Calculated properties

V_O near an interface of HfO2/SiO2/Si(001), 0.9 Å deep in a-HfO2, measured from interface 3, the 2nd SiO2/HfO2 interface, coordinated by 2 Hf and 1 Si
functional: HISS
remark: one site in one model; includes a wider rearrangement of the stack; its rebonding leaves an atom further out short of a bond; not converged with the cell's size; a lower structure may be missing; the same calculation in HSE06 missed its lab check
effective correlation energy U (charge +1): -2.01 eV

AlN, H_i-Ge_Al associate, charge +1, spin 1/2, about Cs symmetry, nucleus: Al with 4 N at 1.88 to 1.90 Å, 3.96 Å from the atom with the most spin
functional: r2SCAN on HSE06 geometries
remark: this charge is never the stable one
quadrupole coupling eQVzz/h of ²⁷Al: 1.89 MHz
net spin on the atom (in its Voronoi cell): 0.013 electrons

uncovered (111) face of CoSi2 with a terminal silicon–cobalt–silicon trilayer, surface Co atom (bonded to 7 Si, and to Br of the adsorbate; 0.5 Å below the adsorbate-free surface's top heavy atom; one of 2 alike) beside intact adsorbed TiBr4, 0.91 nm⁻² coverage
functional: RPBE ΔSCF on r2SCAN+rVV10 geometries
remark: its lab check passed, but had no case like this; partly dissociated, with a bond stretched by over 18%; its calibration, in a metal, may not carry over; at best metastable, as a reacted form is lower
core-level Co 2p3/2 binding energy (from the Fermi level, calibrated to one measured line): 778.28 eV

bare wurtzite ZnO(10-10), ordered monolayer of the carboxylic acid C12H22O2 (R-COOH → RCOO* + H*, R = undec-10-enyl, H* on a surface anion), 3.98 molecules per nm², 2 per cell
functional: optB88-vdW on rev-vdW-DF2 geometries
remark: this kind of calculation missed its lab check; such changes were mostly too negative
change in work function on coating (the step in the vacuum level, with no band bending): -0.21 eV